Task: estimate the DFT (r2SCAN) result for a neutral Cu vacancy (14-fold site) in Ti4TaRu3Cu2 (space group Cm) (30-atom cell).
Answer: mean outward relaxation of the nearest neighbours around the defect -0.025 Å and maximum host-atom displacement 0.090 Å

Q: What does DFT (r2SCAN) give for a neutral N vacancy (site 4 of 4) in Hf4CN3 (space group C2/m) (48-atom cell)?
A: The mean outward relaxation of the nearest neighbours around the defect is 0.020 Å and the maximum host-atom displacement is 0.035 Å.

Task: estimate the DFT-PBEsol result for a neutral Mn vacancy (site 1 of 2) in SrMnBi2 (space group No. 5) (supercell of 32 atoms).
Answer: mean outward relaxation of the nearest neighbours around the defect -0.206 Å and maximum host-atom displacement 0.272 Å

Task: estimate the DFT (r2SCAN) result for a neutral O vacancy (site 3 of 3) in NaTaO3 (space group Cmcm) (40-atom cell).
Answer: mean outward relaxation of the nearest neighbours around the defect 0.097 Å and maximum host-atom displacement 0.270 Å

Task: estimate the DFT (r2SCAN) result for a neutral Ge vacancy in Cu2HgGeSe2Te2 (space group No. 42) (supercell of 32 atoms).
Answer: mean outward relaxation of the nearest neighbours around the defect -0.128 Å and maximum host-atom displacement 0.444 Å

Q: What does DFT (r2SCAN) give for a neutral Pd-on-In antisite defect (site 2 of 2) in Pt12PdIn3 (space group No. 123) (supercell of 32 atoms)?
A: The mean outward relaxation of the nearest neighbours around the defect is -0.019 Å and the maximum host-atom displacement is 0.052 Å.

Q: What does DFT (r2SCAN) give for a neutral Sn vacancy (site 3 of 4) in ordered Sn6Ge0.5Si0.5O8 (space group No. 156) (supercell of 30 atoms)?
A: The mean outward relaxation of the nearest neighbours around the defect is 0.243 Å and the maximum host-atom displacement is 0.647 Å.

Task: estimate the DFT-PBEsol result for a neutral Cr-on-Co antisite defect in MgCoCrS4 (space group No. 74) (supercell of 28 atoms).
Answer: mean outward relaxation of the nearest neighbours around the defect 0.101 Å and maximum host-atom displacement 0.109 Å